First-principles data

## OH-covered Cu2O(100) (5.6 bridging OH per nm²), a model for native Cu oxide, H2 adsorbed, 1.43 nm² supercell, gas pressure 10 Pa
transition-state theory on optB88-vdW//r²SCAN+rVV10 results
remark: not checked against measurements
log10(θ) at adsorption-desorption equilibrium for the intact molecule, 250 °C, reactions ignored: -7.0

## bare TiC(100) slab, reaction HfCl4 → HfCl3* + Cl* at a full inhibitor layer of butanethiol (bound by BuSH → C4H9S* + H*; 2.5 per nm²), 1.21 nm² supercell, gas pressure 10 Pa
transition-state theory on r²SCAN+rVV10 results
remark: not checked against measurements; an unconfirmed saddle; the product can fall back, so it assumes a further step that takes 1 s; with estimated vibrations
log10 of the net rate per site in s⁻¹ at 150 °C, for this reaction in the absence of competing ones: -8.6
log10 of the net rate per site in s⁻¹ at 250 °C, for this reaction in the absence of competing ones: -6.8
log10 of the net rate per site in s⁻¹ at 350 °C, for this reaction in the absence of competing ones: -5.5